Calculated properties

1. Y₂Mg (001) surface (space group Cmcm, orthorhombic), 13.5 Å film: DFT-r2SCAN specific surface energy 1.03 J/m²
2. pyrite-type SnO₂ (space group Pa3̄, cubic), H at the O position (H_{O}), 1 in 16: SevenNet-l3i5 (machine-learned potential) ΔE_sub 3.52 eV
3. Ti₂HfN₃ (space group P1̄, triclinic), neutral Ti-site vacancy (V_{Ti}) (site 2 of 2), 24-atom cell: DFT-r2SCAN density of states within about 0.4 eV of the Fermi energy 0.352 states/eV per atom
4. GaNiPt₄ (010) surface (space group Cmmm, orthorhombic), 11.1 Å film: v2-sregTM E_vac − EF 5.54 eV